Simulation summary

We ran DFT (r2SCAN) on KInSe (No. 63) (remark: without LO-TO splitting) and found that its top zone-centre optical mode is 189 1/cm.
When MgCdZnO3 (No. 156) (-0.5% biaxial strain parallel to (0001)) is calculated with DFT (PBEsol), the calculated E_gap is 0.5 eV.
We ran evGW0@r²SCAN on K2PbSSe (No. 11) and found that its calculated E_gap is 2.3 eV.
When Na3MnH6 (No. 148) is calculated with AK13, the electron effective mass m* is 3.54 m0.
We ran hybrid DFT (HSE06) on Cd4Zn2Se2Te3S (No. 1) (+2% biaxial strain parallel to (100)) and found that its softest optical mode frequency at q = 0 (negative if unstable) is 38.21 1/cm.
We ran DFT (r2SCAN) on B2AsN (No. 115) (+1.5% biaxial strain parallel to (001)) and found that its calculated E_gap is 0.2 eV.
We ran DFT (r2SCAN) on AgAl7 (No. 12) and found that its atomic volume is 16 Å³ per atom.
When Ca2SiTe4 (No. 121) is calculated with PBEsol+SOC (remark: doubtful: it includes the strain energy of another functional's geometry), the ΔEf is -0.7 eV/atom.